* gaseous nitrous oxide (N2O), O atom (bonded to N), isolated molecule: r²SCAN+rVV10 O–N bond length 1.18 Å
* clean (-111) face of HfO2 in the monoclinic phase, surface O atom (bonded to N of the adsorbate; 2.2 Å above the adsorbate-free surface's top heavy atom) beside reacted NF3 (split into NO (with O from the slab, with no bond to the surface) and 3 × F (on Hf)), coverage 0.76 per nm²: r²SCAN+rVV10 (remark: other products may be lower) substrate–adsorbate bond distance d(O–N) 1.10 Å
* NiSi(010) (clean surface, Pnma indexing, b = shortest axis), O atom (bonded to N, and to Si of the surface) of intact adsorbed N2O, coverage 0.89 per nm²: r²SCAN+rVV10 (remark: the thin slab distorts; the surface is metastable, as it has a lower form; at best metastable, as a reacted form is lower; a bond of the surface opens) O–N bond length 1.46 Å, adsorbate–surface O–Si bond length 1.73 Å, height above the topmost non-hydrogen atom of the adsorbate-free surface 1.5 Å
* CH3-terminated α-cristobalite SiO2(101) (4.9 Si-CH3/nm²), O atom (in N2O; bonded to N, and to Si of the surface) of reacted N2O (turned into CH3N2O (with CH3 from the slab, on Si)), coverage 0.61 per nm²: r²SCAN+rVV10 (remark: other products may be lower) O–N bond length 1.50 Å, adsorbate–surface O–Si bond length 1.66 Å, height above the topmost non-hydrogen atom of the adsorbate-free surface -0.7 Å
* wurtzite AlN (P63mc), interstitial O, charge 0, Cs symmetry: HSE06 at r²SCAN's lattice d(O–N) at the defect 1.443 Å
* Ir(111) (clean surface), O atom (bonded to N) of intact adsorbed NO, coverage 0.98 per nm²: r²SCAN+rVV10 O–N bond length 1.21 Å, height above the topmost non-hydrogen atom of the adsorbate-free surface 2.6 Å
* clean RuAl(110) slab, O atom (in C2CoNO3; bonded to N) of reacted Co(CO)3(NO) (split into C2CoNO3 (on Al and Ru) and CO (on Ru)), coverage 1.00 per nm²: r²SCAN+rVV10 (remark: other products may be lower) O–N bond length 1.19 Å, height above the topmost non-hydrogen atom of the adsorbate-free surface 3.1 Å
* Cu(111) (clean surface), O atom (bonded to N) of intact adsorbed NO, coverage 1.14 per nm²: r²SCAN+rVV10 O–N bond length 1.20 Å, height above the topmost non-hydrogen atom of the adsorbate-free surface 2.6 Å
* bare Rh(111), O atom (bonded to N) of intact adsorbed N2O, coverage 1.01 per nm²: r²SCAN+rVV10 (remark: at best metastable, as a reacted form is lower) O–N bond length 1.20 Å, height above the topmost non-hydrogen atom of the adsorbate-free surface 3.0 Å